crystal & symmetry & case & functional & remark & formation energy [eV/atom] & experimental value \\
\hline
orthorhombic InSeCl & Pmmn, no. 59 & - & RPA@r2SCAN & - & -0.91 & - \\
cubic LiYRhSb & F-43m, no. 216 & - & PBEsol & - & -0.87 & - \\
HgInGa4Se8 & P-42m & - & PET-MAD-S 1.6 (machine-learned potential) & - & -0.63 & - \\
rutile TiO$_2$ & P4$_2$/mnm, no. 136 & - & PBEsol & - & -3.14 & formation enthalpy -945 kJ/mol (rutile, 298.15 K) \\
tetragonal IrPd$_2$ & I4/mmm, no. 139 & - & RPA@PBEsol & doubtful: it includes the strain energy of another functional's geometry & 0.11 & - \\
trigonal Hg$_2$CdSeTe$_2$ & P3m1, no. 156 & - & PBEsol & - & -0.27 & - \\
HfMn2Al5 & I4/mmm & - & SOGGA11 & doubtful: it includes the strain energy of another functional's geometry & -0.33 & - \\
monoclinic Na$_4$Y$_2$ScInS$_8$ & C2/m, no. 12 & - & LDA & doubtful: it includes the strain energy of another functional's geometry & -1.68 & - \\
tetragonal ordered Cs$_{0.5}$K$_{0.5}$CaBi & P4mm, no. 99 & - & r²SCAN & - & -0.89 & - \\
orthorhombic Ga$_3$AlNSb$_3$ & Pmm2, no. 25 & - & r²SCAN & - & -0.08 & - \\
tetragonal Ta$_2$AuNiCu$_2$In$_2$ & P-4m2, no. 115 & - & AM05 & doubtful: it includes the strain energy of another functional's geometry & 0.10 & - \\
Ca2Pd3Ga & R-3m & - & PBEsol & - & -0.79 & - \\
rhombohedral Mg$_2$AlBiO$_6$ & R3, no. 146 & - & HSE06 & - & -2.18 & - \\
monoclinic CoIrHf$_3$Si$_4$ & Cm, no. 8 & - & r²SCAN & - & -0.76 & - \\
cubic K$_2$IrBr$_6$ & Fm-3m, no. 225 & - & HSE06 & doubtful: it includes the strain energy of another functional's geometry & -1.06 & - \\
trigonal SrReTeO$_6$ & P312, no. 149 & - & PBEsol & - & -1.77 & - \\
monoclinic Ge$_5$S$_7$ & C2/m, no. 12 & - & MACE-MPA-0 (machine-learned potential) & - & -0.19 & - \\
orthorhombic Hf$_3$Fe & Pnma, no. 62 & - & MS0 & - & -0.08 & - \\
rhombohedral Sn$_3$Te$_4$ & R-3m, no. 166 & - & PET-MAD-S 1.6 (machine-learned potential) & doubtful: it includes the strain energy of another functional's geometry & -0.21 & - \\
tetragonal Zr$_4$V$_5$ & I4/mmm, no. 139 & ferromagnetic order & PBEsol & - & 0.15 & - \\
tetragonal Hf$_5$ScRh$_4$ & P4/mmm, no. 123 & - & PET-OMat-S (machine-learned potential) & - & -0.65 & - \\
tetragonal LuInSn$_2$ & P4/nmm, no. 129 & - & r²SCAN & - & -0.34 & - \\
monoclinic Sn$_2$ZrS$_4$Se$_2$ & C2/m, no. 12 & - & SG4 & doubtful: it includes the strain energy of another functional's geometry & -0.69 & - \\
monoclinic Li$_5$HF$_4$ & C2/m, no. 12 & - & PET-MAD-S 1.6 (machine-learned potential) & - & -2.65 & - \\